DFT results

Q: What does LAK on r²SCAN geometries give for an O atom (bonded to 2 In and 1 Ga; 3.42 Å from the defect) at an O vacancy (charge +2; the missing O was bonded to 2 In and 1 Ga; nearest metals In at 2.2 Å, In at 2.2 Å, Ga at 2.3 Å, Ga at 3.5 Å and Ga at 3.5 Å) in amorphous In-Ga-O with In:Ga = 1:1 (remark: such values missed their lab check; a learned potential made the glass)?
A: The ¹⁷O NMR quadrupolar coupling parameter C_Q is 5.24 MHz.

Q: What does r2SCAN give for an O atom (bonded to 2 In and 2 Ga; to 1 In and 2 Ga without the defect; 2.44 Å from the defect) at interstitial H (charge -1; as H on metal; nearest metals Ga at 1.6 Å, Ga at 2.2 Å, Ga at 3.2 Å, Ga at 3.3 Å and In at 3.4 Å) in amorphous In-Ga-Zn-O (In:Ga:Zn = 1:4:1) (remark: such values missed their lab check; a learned potential made the glass; usually not the lowest form at this charge; includes a lasting rearrangement of the glass)?
A: The ¹⁷O NMR quadrupolar coupling parameter C_Q is 3.19 MHz and the ηQ is 0.43.

Task: estimate the r2SCAN result for an O atom (bonded to 2 In, 1 Ga and 1 Zn; 2.77 Å from the defect) at interstitial H (charge -1; as H on metal; nearest metals In at 1.9 Å, In at 2.0 Å, In at 2.8 Å, In at 3.1 Å and In at 3.4 Å) in amorphous In-Ga-Zn-O (In:Ga:Zn = 2:2:1) (remark: such values missed their lab check; a learned potential made the glass; usually not the lowest form at this charge; the sign means little, as η is near 1).
Answer: ¹⁷O NMR quadrupolar coupling parameter C_Q -1.52 MHz and ηQ 0.90

Q: What does r2SCAN give for an O atom (bonded to 3 In and 1 Zn; 3.63 Å from the defect) at an O vacancy (charge +2; the missing O was bonded to 1 Ga and 3 Zn; nearest metals Zn at 2.1 Å, Zn at 2.6 Å, Zn at 2.7 Å, Ga at 2.9 Å and In at 3.5 Å) in amorphous InGaZnO₄ (remark: such values missed their lab check; a learned potential made the glass)?
A: The ¹⁷O NMR quadrupolar coupling parameter C_Q is -3.26 MHz and the ηQ is 0.68.

Task: estimate the LAK on r²SCAN geometries result for an O atom (bonded to 3 In; 3.03 Å from the defect) at an O vacancy holding two H (charge +2; as one H on metal and a hydroxyl; the missing O was bonded to 3 In; nearest metals In at 1.8 Å, In at 2.5 Å, In at 2.7 Å, Zn at 3.3 Å and In at 3.5 Å) in amorphous In-Ga-Zn oxide (In:Ga:Zn = 3:1:1) (remark: such values missed their lab check; a learned potential made the glass).
Answer: ¹⁷O NMR quadrupolar coupling parameter C_Q 4.42 MHz

Task: estimate the LAK on r²SCAN geometries result for an O atom (bonded to 3 Ga; 2.79 Å from the defect) at interstitial H (charge -1; as H on metal; nearest metals Ga at 1.6 Å, Ga at 2.0 Å, Ga at 2.7 Å, Ga at 2.8 Å and Ga at 3.2 Å) in amorphous Ga₂O₃ (remark: such values missed their lab check; a learned potential made the glass; usually not the lowest form at this charge).
Answer: ¹⁷O NMR quadrupolar coupling parameter C_Q 6.67 MHz

Q: What does LAK on r²SCAN geometries give for an O atom (bonded to 1 In and 3 Zn at 1.93 to 2.22 Å) in amorphous In-Zn oxide (In:Zn = 2:1) (defect-free, quenched sample 1) (remark: such values missed their lab check; a learned potential made the glass)?
A: The ¹⁷O NMR quadrupolar coupling parameter C_Q is -2.31 MHz.

Q: What does r2SCAN give for an O atom (bonded to 4 In; 2.87 Å from the defect) at interstitial H (charge -1; as H on metal; nearest metals In at 1.8 Å, In at 2.0 Å, In at 2.8 Å, In at 3.2 Å and In at 3.3 Å) in amorphous In₂O₃ (remark: such values missed their lab check; a learned potential made the glass; usually not the lowest form at this charge)?
A: The ¹⁷O NMR quadrupolar coupling parameter C_Q is -1.96 MHz and the ηQ is 0.61.

Task: estimate the HSE06 on r²SCAN geometries result for an O atom (bonded to 3 In at 2.03 to 2.08 Å) in amorphous In-Zn oxide (In:Zn = 5:1) (defect-free, quenched sample 1) (remark: such values missed their lab check; a learned potential made the glass).
Answer: ¹⁷O NMR quadrupolar coupling parameter C_Q 5.21 MHz

Q: What does LAK on r²SCAN geometries give for an O atom (bonded to 2 In and 2 Ga; 3.83 Å from the defect) at interstitial H (charge -1; as H on metal; nearest metals In at 1.8 Å, In at 2.2 Å, In at 2.5 Å, In at 3.0 Å and In at 3.1 Å) in amorphous In-Ga oxide (In:Ga = 3:1) (remark: such values missed their lab check; a learned potential made the glass; usually not the lowest form at this charge; the sign means little, as η is near 1)?
A: The ¹⁷O NMR quadrupolar coupling parameter C_Q is -2.95 MHz.

Q: What does r2SCAN give for an O atom (bonded to 2 In and 1 Ga; 2.26 Å from the defect) at an O vacancy holding two H (charge +2; as one H on metal and a hydroxyl; the missing O was bonded to 4 In; nearest metals In at 2.0 Å, In at 2.3 Å, In at 2.4 Å, In at 2.7 Å and In at 3.6 Å) in amorphous In-Ga-Zn-O (In:Ga:Zn = 2:1:1) (remark: such values missed their lab check; a learned potential made the glass)?
A: The ¹⁷O NMR quadrupolar coupling parameter C_Q is 4.85 MHz and the ηQ is 0.38.

Q: What does r2SCAN give for an O atom (bonded to 2 Ga; to 1 In and 2 Ga without the defect; 1.52 Å from the defect) at interstitial H (charge -1; as a hydroxyl; nearest metals Ga at 2.5 Å, Ga at 2.5 Å, Ga at 2.7 Å, Ga at 3.0 Å and Ga at 3.1 Å) in amorphous In-Ga oxide (In:Ga = 1:5) (remark: such values missed their lab check; a learned potential made the glass; metals trap two of the electrons, and in HSE06 such forms are almost never as stable as charge +1; includes a lasting rearrangement of the glass)?
A: The ¹⁷O NMR quadrupolar coupling parameter C_Q is 4.20 MHz and the ηQ is 0.54.